GGA-PBEsol predicts that orthorhombic In1 N1 Sc2 (Cmcm) (remark: without LO-TO splitting) has a top optical phonon of 478 cm⁻¹. GGA-PBEsol predicts that monoclinic Al2 As1 In3 Sb4 (C2) (remark: without LO-TO splitting) has a top optical phonon of 324 cm⁻¹. MEAM (force field) gives rhombohedral Al2 Fe5 (R-3m) (remark: without LO-TO splitting) a top optical phonon of 350 cm⁻¹. PET-MAD-S 1.6 (machine-learned potential) gives Pt5Ge2 (C2/c) (remark: doubtful; without LO-TO splitting) a top optical phonon of 242 cm⁻¹. PET-OMAD-S (machine-learned potential) gives tetragonal Ba1 Ge1 In1 Pd2 (P4/nmm) (remark: without LO-TO splitting) a top optical phonon of 185 cm⁻¹. SevenNet-l3i5 (machine-learned potential) gives tetragonal Ac1 O1 P1 Zn1 (P4/nmm) (remark: without LO-TO splitting) a top optical phonon of 424 cm⁻¹. GGA-PBEsol gives tetragonal F1 H5 Rb2 Si1 (I4mm) (remark: without LO-TO splitting) a top optical phonon of 1775 cm⁻¹. MACE-MPA-0 (machine-learned potential) gives tetragonal Co3 Ni4 V1 (I4/mmm) (remark: without LO-TO splitting) a top optical phonon of 260 cm⁻¹. rVV10 predicts that monoclinic Cu2 S3 Zr1 (P21/m) (remark: without LO-TO splitting) has a top optical phonon of 375 cm⁻¹. GGA-PBEsol gives trigonal Hf2 In1 Pd3 (P-3m1) (remark: without LO-TO splitting) a top optical phonon of 150 cm⁻¹. PET-OMAD-S (machine-learned potential) predicts that rhombohedral Hg2 Te5 Zn3 (R3m) (remark: without LO-TO splitting) has a top optical phonon of 191 cm⁻¹. PET-OMat-S (machine-learned potential) predicts that cubic Ga1 Ni1 Pt1 Rh1 (F-43m) (remark: without LO-TO splitting) has a top optical phonon of 205 cm⁻¹. GGA-PBEsol gives tetragonal Co1 Rh1 (I41/amd) (remark: without LO-TO splitting) a top optical phonon of 247 cm⁻¹. GGA-PBEsol predicts that monoclinic Ag2 Cu1 In4 (C2/m) (remark: without LO-TO splitting) has a top optical phonon of 194 cm⁻¹. rVV10 gives Ga2SnI6 (R3) (remark: without LO-TO splitting) a top optical phonon of 269 cm⁻¹. PET-OMat-S (machine-learned potential) gives tetragonal Fe1 Mn2 V3 (P4/mmm) (remark: without LO-TO splitting) a top optical phonon of 339 cm⁻¹. MACE-MPA-0 (machine-learned potential) predicts that orthorhombic Fe1 Mn5 (Cmmm) (remark: without LO-TO splitting) has a top optical phonon of 183 cm⁻¹. GGA-PBEsol gives tetragonal Al4 Nb1 Ru5 (P4/mmm) (remark: without LO-TO splitting) a top optical phonon of 356 cm⁻¹. GGA-PBEsol gives orthorhombic Ba1 Pd1 Zn2 (Cmcm) (remark: without LO-TO splitting) a top optical phonon of 194 cm⁻¹. GGA-PBEsol predicts that orthorhombic Ir6 Mg5 Ti1 (Immm) (remark: without LO-TO splitting) has a top optical phonon of 354 cm⁻¹. GGA-PBEsol gives cubic In1 Pt1 Zr1 (F-43m) (remark: without LO-TO splitting) a top optical phonon of 176 cm⁻¹. WC gives orthorhombic Ca2 Mg1 Ni2 (Immm) (remark: without LO-TO splitting) a top optical phonon of 262 cm⁻¹. PET-OMat-S (machine-learned potential) predicts that orthorhombic As2 Ge1 Ni5 (Immm) (remark: without LO-TO splitting) has a top optical phonon of 292 cm⁻¹. SevenNet-l3i5 (machine-learned potential) predicts that trigonal Au2 Ga1 Sc1 Zn2 (P-3m1) (remark: without LO-TO splitting) has a top optical phonon of 201 cm⁻¹.